Calculated properties

[r²SCAN with half a core hole] low-density a-InGaZnO4 (ρ = 5.53 g/cm³), O atom (neighbours Zn at 1.93 Å (which has 4 O), Zn at 2.01 Å (4 O), In at 2.17 Å (5 O), In at 2.43 Å (5 O)), sample 1, generated by quenching, no defect introduced, smeared by 1 eV, energy axis anchored to the peak position measured for ZnO (remark: such values missed their lab check; a learned potential made the glass): oxygen K-edge photoabsorption onset (defined by σ reaching 0.25 Mb) = 531.33 eV, spectral centroid E_c of the oxygen K-edge absorption in the range 528 to 548 eV = 538.30 eV, O K-edge XAS peak position (only peak) = 536.2 eV
[r²SCAN with a full core hole] In-Ga-O in the amorphous phase (In:Ga at. ratio 1:1), O atom (of a hydroxyl; neighbours In at 2.26 Å (which has 6 O), In at 2.28 Å (5 O), In at 2.33 Å (6 O); H at 0.980 Å; 0.98 Å from the defect) at interstitial H (charge +1; as a hydroxyl; nearest metals In at 2.7 Å, In at 2.7 Å, Ga at 2.8 Å, In at 2.8 Å and In at 2.9 Å), 1 eV broadening, energies calibrated against the measured ZnO peak (remark: such values missed their lab check; a learned potential made the glass; includes a lasting rearrangement of the glass): oxygen K-edge photoabsorption onset (defined by σ reaching 0.25 Mb) = 533.45 eV, spectral centroid E_c of the oxygen K-edge absorption in the range 528 to 548 eV = 538.89 eV, photon energy of the 1st of 2 absorption maxima at the oxygen K edge = 534.9 eV, energy of the 2nd of 2 peaks in the O K-edge XANES = 539.5 eV
[r²SCAN with a full core hole] amorphous In-Ga-Zn oxide (In:Ga:Zn = 2:1:1), O atom (of a hydroxyl; neighbours In at 2.22 Å (which has 5 O), In at 2.30 Å (6 O), In at 2.45 Å (6 O); H at 0.986 Å; 0.99 Å from the defect) at interstitial H (charge +1; as a hydroxyl; nearest metals In at 2.6 Å, Ga at 2.6 Å, In at 2.6 Å, Ga at 2.6 Å and In at 2.9 Å), 1 eV broadening, energy scale calibrated to ZnO's measured peak (remark: such values missed their lab check; a learned potential made the glass; includes a lasting rearrangement of the glass): oxygen K-edge photoabsorption onset (defined by σ reaching 0.25 Mb) = 533.10 eV, spectral centroid E_c of the oxygen K-edge absorption in the range 528 to 548 eV = 538.92 eV, photon energy of the 1st of 2 absorption maxima at the oxygen K edge = 535.1 eV, energy of the 2nd of 2 peaks in the O K-edge XANES = 538.1 eV
[r²SCAN with a full core hole] amorphous multicomponent oxide with In, Ga and Zn cations in a mole ratio of 3:1:2, O atom (of a hydroxyl; neighbours Ga at 1.91 Å (which has 4 O), Zn at 1.92 Å (4 O); H at 0.988 Å; 0.99 Å from the defect) at interstitial H (charge +1; as a hydroxyl; nearest metals Zn at 2.2 Å, Ga at 2.5 Å, Ga at 2.8 Å, Zn at 2.8 Å and In at 3.0 Å), 1 eV broadening, energies calibrated against the measured ZnO peak (remark: such values missed their lab check; a learned potential made the glass): oxygen K-edge photoabsorption onset (defined by σ reaching 0.25 Mb) = 533.59 eV, spectral centroid E_c of the oxygen K-edge absorption in the range 528 to 548 eV = 539.46 eV, O K-edge XAS peak position (only peak) = 538.3 eV
[LAK with a full core hole on r²SCAN geometries] amorphous multicomponent oxide with In, Ga and Zn cations in a mole ratio of 5:1:6, O atom (neighbours Zn at 1.98 Å (which has 5 O), In at 2.08 Å (5 O), In at 2.18 Å (6 O), Zn at 2.38 Å (5 O)), sample 1, generated by quenching, no defect introduced, smeared by 1 eV, energy axis anchored to the peak position measured for ZnO (remark: such values missed their lab check; a learned potential made the glass): oxygen K-edge photoabsorption onset (defined by σ reaching 0.25 Mb) = 531.29 eV, spectral centroid E_c of the oxygen K-edge absorption in the range 528 to 548 eV = 538.22 eV, photon energy of the 1st of 3 absorption maxima at the oxygen K edge = 533.5 eV, energy of the 2nd of 3 peaks in the O K-edge XANES = 536.1 eV, O K-edge absorption peak energy (3rd of 3 peaks) = 543.4 eV
[r²SCAN with half a core hole] amorphous In-Ga-Zn oxide (In:Ga:Zn = 5:1:3), O atom (neighbours Ga at 1.84 Å (which has 4 O), In at 2.09 Å (5 O), In at 2.14 Å (6 O)), defect-free, quenched sample 2, 1 eV broadening, energy scale calibrated to ZnO's measured peak (remark: such values missed their lab check; a learned potential made the glass): oxygen K-edge photoabsorption onset (defined by σ reaching 0.25 Mb) = 532.20 eV, spectral centroid E_c of the oxygen K-edge absorption in the range 528 to 548 eV = 538.40 eV, photon energy of the 1st of 3 absorption maxima at the oxygen K edge = 534.3 eV, energy of the 2nd of 3 peaks in the O K-edge XANES = 536.8 eV, O K-edge absorption peak energy (3rd of 3 peaks) = 539.6 eV
[LAK with a full core hole on r²SCAN geometries] amorphous In-Ga-Zn oxide (In:Ga:Zn = 1:1:4), O atom (neighbours Zn at 1.97 Å (which has 4 O), Ga at 1.98 Å (5 O), Zn at 2.01 Å (4 O), Zn at 2.05 Å (4 O)), defect-free, quenched sample 2, 1 eV broadening, energy scale calibrated to ZnO's measured peak (remark: such values missed their lab check; a learned potential made the glass): oxygen K-edge photoabsorption onset (defined by σ reaching 0.25 Mb) = 532.12 eV, spectral centroid E_c of the oxygen K-edge absorption in the range 528 to 548 eV = 538.70 eV, photon energy of the 1st of 3 absorption maxima at the oxygen K edge = 534.5 eV, energy of the 2nd of 3 peaks in the O K-edge XANES = 537.8 eV, O K-edge absorption peak energy (3rd of 3 peaks) = 540.2 eV
[LAK with a full core hole on r²SCAN geometries] amorphous multicomponent oxide with In, Ga and Zn cations in a mole ratio of 1:1:2, O atom (neighbours Ga at 1.86 Å (which has 4 O), Zn at 2.09 Å (3 O), In at 2.12 Å (6 O), Zn at 2.13 Å (4 O); 3.5 Å from the defect) at an O vacancy (charge 0; the missing O was bonded to 3 In and 1 Zn; nearest metals In at 1.8 Å, Zn at 1.8 Å, In at 2.2 Å, In at 2.9 Å and Zn at 3.7 Å), 1 eV broadening, energies calibrated against the measured ZnO peak (remark: such values missed their lab check; a learned potential made the glass): oxygen K-edge photoabsorption onset (defined by σ reaching 0.25 Mb) = 532.60 eV, spectral centroid E_c of the oxygen K-edge absorption in the range 528 to 548 eV = 538.32 eV, photon energy of the 1st of 2 absorption maxima at the oxygen K edge = 534.4 eV, energy of the 2nd of 2 peaks in the O K-edge XANES = 536.1 eV
[r²SCAN with a full core hole] In-Ga-O in the amorphous phase (In:Ga at. ratio 3:1), O atom (neighbours In at 2.05 Å (which has 5 O), In at 2.09 Å (6 O), In at 2.25 Å (6 O), In at 2.47 Å (6 O)), quenched sample #1, defects: none, rearranged to lower energy, broadening: 1 eV, energy calibration: measured ZnO peak (remark: such values missed their lab check; a learned potential made the glass): oxygen K-edge photoabsorption onset (defined by σ reaching 0.25 Mb) = 531.46 eV, spectral centroid E_c of the oxygen K-edge absorption in the range 528 to 548 eV = 538.38 eV, photon energy of the 1st of 3 absorption maxima at the oxygen K edge = 533.2 eV, energy of the 2nd of 3 peaks in the O K-edge XANES = 537.4 eV, O K-edge absorption peak energy (3rd of 3 peaks) = 539.4 eV
[LAK with a full core hole on r²SCAN geometries] amorphous In-Ga-Zn oxide (In:Ga:Zn = 10:1:1), O atom (neighbours In at 2.06 Å (which has 5 O), In at 2.09 Å (6 O), In at 2.10 Å (5 O)), defect-free, quenched sample 1, 1 eV broadening, energy scale calibrated to ZnO's measured peak (remark: such values missed their lab check; a learned potential made the glass): oxygen K-edge photoabsorption onset (defined by σ reaching 0.25 Mb) = 531.26 eV, spectral centroid E_c of the oxygen K-edge absorption in the range 528 to 548 eV = 538.10 eV, photon energy of the 1st of 4 absorption maxima at the oxygen K edge = 532.9 eV, energy of the 2nd of 4 peaks in the O K-edge XANES = 535.6 eV, O K-edge absorption peak energy (3rd of 4 peaks) = 539.2 eV, position of the 4th of 4 absorption peaks at the O K edge = 543.6 eV
[r²SCAN with half a core hole] amorphous multicomponent oxide with In, Ga and Zn cations in a mole ratio of 4:1:1, O atom (neighbours Zn at 2.05 Å (which has 6 O), In at 2.11 Å (5 O), In at 2.15 Å (5 O), In at 2.25 Å (6 O)), sample 1, generated by quenching, no defect introduced, smeared by 1 eV, energy axis anchored to the peak position measured for ZnO (remark: such values missed their lab check; a learned potential made the glass): oxygen K-edge photoabsorption onset (defined by σ reaching 0.25 Mb) = 531.78 eV, spectral centroid E_c of the oxygen K-edge absorption in the range 528 to 548 eV = 538.57 eV, photon energy of the 1st of 3 absorption maxima at the oxygen K edge = 534.0 eV, energy of the 2nd of 3 peaks in the O K-edge XANES = 536.8 eV, O K-edge absorption peak energy (3rd of 3 peaks) = 538.6 eV
[LAK with a full core hole on r²SCAN geometries] amorphous In-Ga-Zn oxide (In:Ga:Zn = 3:1:1), O atom (of a hydroxyl; neighbours Zn at 2.12 Å (which has 4 O), In at 2.22 Å (6 O), In at 2.23 Å (5 O); H at 0.975 Å; 0.97 Å from the defect) at interstitial H (charge +1; as a hydroxyl; nearest metals In at 2.5 Å, Zn at 2.6 Å, In at 2.8 Å, In at 2.8 Å and Zn at 2.8 Å), 1 eV broadening, energy scale calibrated to ZnO's measured peak (remark: such values missed their lab check; a learned potential made the glass; includes a lasting rearrangement of the glass): oxygen K-edge photoabsorption onset (defined by σ reaching 0.25 Mb) = 533.26 eV, spectral centroid E_c of the oxygen K-edge absorption in the range 528 to 548 eV = 539.56 eV, photon energy of the 1st of 3 absorption maxima at the oxygen K edge = 535.5 eV, energy of the 2nd of 3 peaks in the O K-edge XANES = 539.8 eV, O K-edge absorption peak energy (3rd of 3 peaks) = 541.4 eV